Simulation summary

Cs2HgClBr3 (space group Immm), (100) slab, t_film = 10.9 Å by HISS+SOC => calculated energy band gap 2.65 eV
Cd4STe3 (space group Pmm2), chlorine incorporated on the tellurium sublattice (Cl_{Te}) (site 2 of 2), 1 out of 12 by HSE => calculated largest energy gap near the Fermi level 1.209 eV, calculated HOMO-LUMO gap 0.000 eV
Sc6SiSe5, (010) film, slab thickness ca. 12 Å, Miller indices {110} in the underlying cubic lattice, Al substitution at the outermost Sc positions by MS-PBEl => D(E) averaged from about 0.2 eV below to about 0.2 eV above EF 0.311 states/eV per atom
Ta2WCu, (110) film, roughly 9 Å in thickness, outermost Cu sites occupied by Ag by HISS => D(E) averaged from about 0.2 eV below to about 0.2 eV above EF 0.580 states/eV per atom
SrTa2V2O11 (space group Cm), Nb substituting for V (site 2 of 2), 1 in 4 by r²SCAN (remark: doubtful: two programs disagree under PBEsol) => ΔE_sub -0.53 eV
beta-HgS, manganese incorporated on the mercury sublattice (Mn_{Hg}), 1 out of 16 by r²SCAN => cell length a 5.905 Å, doped-site bond distance d_avg, averaged over the 4 nearest neighbours 2.418 Å, per-atom volume change ΔV/V0 -1.164 %
Pb3SnSSe3 (space group Amm2), neutral Se vacancy (next to 4 Pb and 2 Sn), 32-atom cell, from the pure elements by GGA-PBEsol => formation enthalpy 2.18 eV
InPbClI2 (space group Cmcm), sheet, 1 layer thick by HSE => calculated min. direct gap 3.179 eV
ScAgSn2Se4 (space group P2/m) by r²SCAN => cell length a 7.091 Å, lattice constant b 4.075 Å, length of lattice vector c 7.189 Å
PbSnSe2, neutral lead-on-tin antisite defect (Pb_{Sn}) in a sheet, 36-atom supercell by DFT-LDA => calculated largest energy gap near the Fermi level 0.673 eV, calculated HOMO-LUMO gap 0.673 eV
Ta5Mo3 (space group P4/mmm), (110) slab, t_film = 9.1 Å by HSE => calculated energy band gap 0.00 eV
GaAl4As2Sb3 (space group Cm) by r2SCAN+rVV10 => electron effective mass 0.36 m₀